Simulation summary

Within SevenNet-0 (machine-learned potential), monoclinic Sn$_{4}$Cu$_{2}$NbZr [Cm] is found to have a formation energy per atom of -0.1 eV per atom. triclinic C$_{10}$H$_{14}$O$_{4}$Pt [P$\bar{1}$] (at 1.5 GPa) was studied in HSE06+D3, where its calculated electronic band gap equals 3.5 eV. Within HSE06, rhombohedral SnSc$_{2}$ZnO$_{6}$ [R3] is found to have a calculated minimum vertical band gap of 4.870 eV and a median of the optical transition energies of 10.28 eV. rhombohedral CrGaInScO$_{6}$ [R3] was studied in PBEsol, where its magnetization M equals 0.3 μB/atom. ZnLi7 [Fm-3m] was studied in PBEsol (remark: without LO-TO splitting), where its top zone-centre optical mode equals 399 1/cm. Within PBEsol, tetragonal Au$_{3}$Pt$_{4}$Cr [I4/mmm] (on the lattice of CrPt4Cu3) is found to have an average nearest-neighbor distance of 2.613 Å and a mean Au-site bond distance (CN = 12) of 2.678 Å. Within rVV10, triclinic C$_{10}$H$_{12}$O$_{8}$ [P$\bar{1}$] (at 6 GPa) (remark: without LO-TO splitting) is found to have a top zone-centre optical mode of 3176 1/cm. hexagonal Hf$_{2}$CAs [P6$_{3}$/mmc] was studied in HSE06, where its bulk modulus equals 183 GPa. CsHfI3 [P63/mmc] was studied in HSE06, where its calculated electronic band gap equals 0.0 eV. rhombohedral BiInCdTe [R3m] was studied in LDA (remark: without LO-TO splitting), where its top zone-centre optical mode equals 164 1/cm. orthorhombic AgCo$_{7}$ [Fmm2] (+1% biaxial strain in the (001) plane) was studied in EAM (force field), where its volume equals 12 Å³/atom. Within PBEsol, AgVI4 [C2] is found to have a volume of 38 Å³/atom. K2TiN2 [P-3m1] (biaxially strained by +1.2% in the (0001) plane) was studied in PBEsol, where its volume equals 18 Å³/atom. orthorhombic SnPb$_{2}$C$_{2}$ [Imm2] was studied in rev-vdW-DF2, where its DOS within ~0.2 eV of E$_{F}$ equals 0.391 states/eV per atom. Within HSE06, tetragonal Cr$_{4}$W$_{4}$Ta [I4/mmm] is found to have a DOS within ~0.2 eV of E$_{F}$ of 0.376 states/eV per atom. rhombohedral Hg$_{3}$PbSTe$_{3}$ [R3m] was studied in PBEsol, where its volume equals 35 Å³/atom.